First-principles data

Crystal  Space group  System  Method  Remark  Formation energy E_f [eV]
CoNi3Ge2Si2  #38  neutral hydrogen interstitial (H_i), 32-atom cell, chemical potentials of the pure elements  AM05  doubtful: it includes the strain energy of another functional's geometry  0.56
RaHN  #107  neutral vacancy on the nitrogen sublattice (V_N), 24-atom cell, chemical potentials of the pure elements  HSE06  doubtful: it includes the strain energy of another functional's geometry  1.66
Rb2MnF5  P4/mmm  neutral H interstitial, 32-atom cell, from the pure elements  PBEsol  -  0.48
Ca6Mg2N  Fm-3m  neutral N vacancy, 36-atom cell, from the pure elements  rev-vdW-DF2  doubtful: it includes the strain energy of another functional's geometry  3.05
RbKAuSb  #11  neutral vacancy on the potassium sublattice (V_K), 32-atom cell, chemical potentials of the pure elements  r2SCAN  -  1.65
Sr3Ir4Sn4  #121  neutral vacancy on the strontium sublattice (V_Sr), 33-atom cell, chemical potentials of the pure elements  PBEsol  -  2.45
InGa2N2As  P3m1  neutral N-on-As antisite (site 1 of 2), 48-atom cell, from the pure elements  vdW-DF3-opt2  doubtful: it includes the strain energy of another functional's geometry  -0.93
InNH5OF4  #2  neutral vacancy on the fluorine sublattice (V_F) (site 3 of 4), 24-atom cell, chemical potentials of the pure elements  r2SCAN  -  5.61
KLaGeSe4  #4  neutral vacancy on the selenium sublattice (V_Se) (site 1 of 4), 28-atom cell, chemical potentials of the pure elements  mBEEF  doubtful: it includes the strain energy of another functional's geometry  1.55
MgPt6Pd  #225  neutral vacancy on the palladium sublattice (V_Pd), 32-atom cell, chemical potentials of the pure elements  HSE06  doubtful: it includes the strain energy of another functional's geometry  1.56
W2Ag2CuAl3  P4mm  neutral Cu-on-W antisite (next to 4 Ag and 8 Al), 32-atom cell, from the pure elements  rMS-RPBEl  doubtful: it includes the strain energy of another functional's geometry  -1.09
CaMn2NAs  Cmcm  neutral Mn-on-Ca antisite, 30-atom cell, from the pure elements  PBEsol  -  3.64
Cu3AlTe4  #121  neutral vacancy on the aluminum sublattice (V_Al), 32-atom cell, chemical potentials of the pure elements  optB88-vdW  doubtful: it includes the strain energy of another functional's geometry  2.44
GaAlAsSb  P-4m2  neutral As-on-Ga antisite, 32-atom cell, from the pure elements  PET-OMat-S (machine-learned potential)  -  1.35
NiCo2S4  #227  neutral vacancy on the nickel sublattice (V_Ni), 28-atom cell, chemical potentials of the pure elements  r2SCAN-L  doubtful: it includes the strain energy of another functional's geometry  1.58
Ga5Al3P2As6  #6  neutral vacancy on the aluminum sublattice (V_Al) (site 1 of 3), 32-atom cell, chemical potentials of the pure elements  PET-OMat-S (machine-learned potential)  -  3.62
CuGa4AlO8  #216  neutral hydrogen interstitial (H_i), 28-atom cell, chemical potentials of the pure elements  MACE-MPA-0 (machine-learned potential)  -  1.64
NbMnRh6  #123  neutral vacancy on the manganese sublattice (V_Mn), 32-atom cell, chemical potentials of the pure elements  r2SCAN  -  2.87
Co5Se8  #119  neutral selenium on the cobalt site (Se_Co) (4-fold site), Se-rich limit, 26-atom supercell  mBEEF  doubtful: it includes the strain energy of another functional's geometry  0.92
CdZn5S5Se  #8  neutral vacancy on the zinc sublattice (V_Zn) (site 2 of 5), 36-atom cell, chemical potentials of the pure elements  PBEsol  -  3.84
Mg2Cd3ZnTe6  #115  neutral cadmium on the magnesium site (Cd_Mg), 24-atom cell, chemical potentials of the pure elements  SevenNet-l3i5 (machine-learned potential)  -  0.82
Ba4BiSe2  #141  neutral vacancy on the selenium sublattice (V_Se), 28-atom cell, chemical potentials of the pure elements  r2SCAN  -  4.93
Ca2Pd3Au  #166  neutral calcium on the gold site (Ca_Au), 24-atom cell, chemical potentials of the pure elements  rMS-RPBEl  -  1.77
Zr8C4O3  C2/m  neutral Zr vacancy (next to 3 C and 2 O), 30-atom cell, from the pure elements  HSE06  doubtful: it includes the strain energy of another functional's geometry  3.89